Computed values

[r²SCAN] InTiTaO6 (P42nm): magnetic moment per atom = 0.00 μB per atom
[r²SCAN] beta-Mg2P2O7 (C2/m): magnetic moment per atom = 0.00 μB per atom
[r²SCAN] NaRh3Ga2 (P6/mmm): magnetic moment per atom = 0.00 μB per atom
[r2SCAN+rVV10] Na4H3 (R-3m): magnetic moment per atom = 0.00 μB per atom
[PBEsol] C15 HfZn2 (Fd-3m): magnetic moment per atom = 0.20 μB per atom
[r2SCAN+rVV10] Ba3Pt2Sb2 (R-3m, #166): magnetic moment per atom = 0.00 μB per atom
[HSE06] La4C3 (I-43d, #220): magnetic moment per atom = 0.00 μB per atom
[r²SCAN] NbO (Fm-3m, #225): magnetic moment per atom = 0.00 μB per atom